Calculations on yttrium scandium indium nitride (YSc₂InN₄) in I4̄m2 ((001)-plane biaxial strain: +0.75%) with r2SCAN+D3(BJ) yield an energy relative to the unstrained cell of 1.627 meV/atom and a mean in-plane stress, positive in tension of 2.753 GPa.
Calculations on NiCdInZn in P4mm with DFT-PBEsol yield a density of states within about 0.2 eV of the Fermi level of 0.337 states/eV per atom and a mean Fermi velocity of 7.552 10⁵ m/s.
With DFT-PBE, we obtain for orthorhombic CuSe ((001) biaxial strain, ε∥ = +1.6%, ε⊥ = 0) a density of states within about 0.4 eV of the Fermi level of 0.388 states/eV per atom.
With r2SCAN0, we obtain for vanadium chloride (VCl₂) in C2/m a net moment of 0.00 μB/atom.
Calculations on cubic RuTe₂ with HSE06@PBE (remark: doubtful: the step to a band edge, which was taken from another method's bands, may not hold here) yield a computed smallest direct gap of 0.892 eV.
With DFT-PBEsol, we obtain for lithium bismuth niobium oxide (Li₂BiNbO₆) in R3 a lattice constant a of 5.221 Å, a lattice constant c of 14.01 Å, a density of 6.202 g/cm³ and a mean distance to the nearest neighbour of 1.970 Å.
With DFT-PBE, we obtain for Ge₃HfO₈ in Immm (ε_[010] = -1.5%, uniaxial) a volume of 10.6 Å³/atom.
With DFT (r2SCAN), we obtain for V₂MnCoBi₂ intermetallic in R3m a lowest optical phonon at the zone centre (negative if imaginary) of 88.70 cm⁻¹.
Calculations on CdBeSeTe in P3m1 with DFT-PBEsol yield an energy of formation of -0.34 eV/atom.
As measured, SrAl4O7 (C2/c) has an optical gap of 5.11 eV (powder, doped with 15% Dy3+, combustion synthesis, UV absorption). With HSE06@PBE, we obtain for strontium aluminum oxide (SrAl₄O₇) in C2/c (ε_[100] = -2.4%, uniaxial) a computed band gap of 5.61 eV.
With MS2, we obtain for Cs₂SnGeCl₆ in Pm (remark: doubtful) a hole mass (harmonic mean over directions) of 1.752 m_e.
With DFT (r2SCAN), we obtain for W4MoCAs4 in P3m1 (-1.5% biaxial strain in the (11-20) plane) a density of states within about 0.2 eV of the Fermi level of 0.366 states/eV per atom, an energy relative to the unstrained cell of 10.14 meV/atom and a mean in-plane stress, positive in tension of -7.343 GPa.
With SevenNet-l3i5 (machine-learned potential), we obtain for lutetium yttrium nickel silicide (LuYNi₄Si₄) in C2/m a volume of 14.8 Å³/atom.
Experiment gives unstrained TiO2 (rutile, P42/mnm) a highest zone-centre phonon of 826 cm⁻¹ (Raman-active B2g mode). With DFT-PBEsol, we obtain for rutile TiO2 in P42/mnm (+3.6% shear strain between [110] and [001]) (remark: without LO-TO splitting) a top optical phonon of 797 cm-1.
With HSE03, we obtain for Cd3S2Te in I4/mmm a computed band gap of 0.00 eV.
With SevenNet-0 (machine-learned potential), we obtain for L10 TiGa ((001) biaxial strain, ε∥ = +2.4%, ε⊥ = 0) a lowest optical phonon at the zone centre (negative if imaginary) of 147.2 cm⁻¹.
With DFT-PBE, we obtain for yttrium scandium nitride (YSc₂N₃) in P3̄m1 (ε_[11̄00] = -0.8%, uniaxial) an energy relative to the unstrained cell of 0.866 meV/atom and a uniaxial stress, positive in tension of -2.598 GPa.
With DFT-PBE, we obtain for EuCaMn4P4 in P2/m (-1.6% biaxial strain in the (001) plane) a density of states within about 0.2 eV of the Fermi level of 0.684 states/eV per atom, a spin polarisation near the Fermi level of 26.95 %, a largest spin moment on one atom of 6.420 μB, an energy relative to the unstrained cell of 5.891 meV/atom and a mean in-plane stress, positive in tension of -3.324 GPa.
Calculations on magnesium yttrium telluride (MgY₂Te₄) in P6̄m2 with hybrid DFT (HSE06) yield a computed smallest direct gap of 1.758 eV.
Calculations on WV₃Si₂Ge₂ in Pm with SevenNet-0 (machine-learned potential) (remark: doubtful: it relaxed to a cell whose proportions differ from the given one's by over 8%) yield an energy of formation of -0.27 eV/atom.
With DFT (LDA), we obtain for NbMoSe₂S₂ in P3m1 (P3m1 ordered phase, 40% dissimilar pairs) a density of states within about 0.4 eV of the Fermi level of 0.376 states/eV per atom.
Calculations on ordered InP₀.₅As₀.₅ in I4̄2d with PET-MAD-S 1.6 (machine-learned potential) yield a bulk modulus of 60 GPa.
With DFT-PBE, we obtain for zinc blende InBi ((110)-plane biaxial strain: -1.6%) an energy relative to the unstrained cell of 3.138 meV/atom and a mean in-plane stress, positive in tension of -0.820 GPa.
With PET-OMat-S (machine-learned potential), we obtain for niobium titanium oxide (NbTiO₄) in Cmmm a volume of 11.5 Å³/atom.
Calculations on MgCo2Sn2S2 in C2/m (-4.5% biaxial strain in the (001) plane) with DFT-PBE yield a longest distance from Sn to its first shell of neighbours of 3.164 Å and a strain normal to the (001) plane of 4.754 %.
Calculations on B₃PAsSb in P3m1 with DFT (LDA) yield a volume of 14.1 Å³/atom.
Calculations on ZrTiO4 in I-4m2 (+1% uniaxial strain along [110]) with DFT-PBEsol yield a mean transverse strain of -0.417 %.
Calculations on Hf₂SiN₄ in Fd3̄m ((111)-plane biaxial strain: +2%) with DFT (r2SCAN) yield a volume of 11.8 Å³/atom.
Calculations on iron silicide (FeSi) in P2₁3 (same cell size and shape as RuSi) with SCAN yield a density of states within about 0.2 eV of the Fermi level of 0.770 states/eV per atom, a spin polarisation near the Fermi level of -45.23 % and a largest spin moment on one atom of 2.008 μB.
With DFT-PBE, we obtain for a free-standing 2D crystal of scandium iron chloride (ScFeCl₆) (+1% in-plane biaxial strain) (remark: doubtful) a mean electron mass of 4.33 m_e.
Calculations on In₄N₃As in Amm2 ((010)-plane biaxial strain: -2%) with DFT (LDA) yield a volume of 17.6 Å³/atom.
With DFT (LDA), we obtain for BaCdPF in P4/nmm ((001)-plane biaxial strain: +4.5%) (remark: doubtful) a static permittivity of 21.1.